Computed values

DFT-HSE06 predicts that MgScGa6 intermetallic (space group P4/mmm) (remark: doubtful: it includes the strain energy of another functional's geometry) has an enthalpy of formation of -0.27 eV atom⁻¹.